Calculated properties

Within r2SCAN+rVV10, the reaction GaH(g) + NH2* → NH(GaH2)* (insertion in a surface bond) at a surface Al atom on otherwise hydrogen-covered AlN(0001) surface (0.75 ML H coverage, H on an adjacent Al, 1.00 nm² surface cell) (remark: the surface rearranged as it relaxed) is found to have a d(Ga–N) at the TS (bond formed) of 2.00 angstrom, a d(Ga–H) at the TS (bond formed) of 1.60 angstrom, a transition-state interatomic distance of the N–H bond broken in the reaction of 1.65 angstrom and a lower bound on the size of the imaginary frequency along the reaction coordinate at the TS of 1321 1/cm.

Within r2SCAN+rVV10, the reaction Ga(CH3)3(g) + NH2* → NH(Ga(CH3)2)* + CH4(g) (exchange with a surface group; the two bonds swap partners) at a surface Ga atom on otherwise hydrogen-covered GaN(0001) surface (0.75 ML H coverage, H on an adjacent Ga, 1.05 nm² surface cell) (remark: other bonds change too; the surface rearranged as it relaxed) is found to have a d(Ga–N) at the TS (bond formed) of 1.98 angstrom, a d(C–H) at the TS (bond formed) of 1.41 angstrom, a transition-state interatomic distance of the Ga–C bond broken in the reaction of 2.23 angstrom, a transition-state interatomic distance of the N–H bond broken in the reaction of 1.37 angstrom and a lower bound on the size of the imaginary frequency along the reaction coordinate at the TS of 1457 1/cm.